First-principles data

CHCHO* dissociation into HCO* and CH* on Mo(110) | RPBE//rev-vdW-DF2 | activation barrier relative to the adsorbed reactant: 0.71 eV
reaction Ru(PhEt)(chd)* → Ru(PhEt)* + chd* on Ru(0001) precovered with 1.3 PhEt per nm², 1.59 nm² cell, PhEt: ethylbenzene, chd: 1,3-cyclohexadiene | r²SCAN+rVV10//rev-vdW-DF2 (remark: the same calculation in rev-vdW-DF2 missed its lab check on clean surfaces' barriers; the path may rise further; only an estimate, as no saddle converged) | activation barrier relative to the adsorbed reactant: 0.90 eV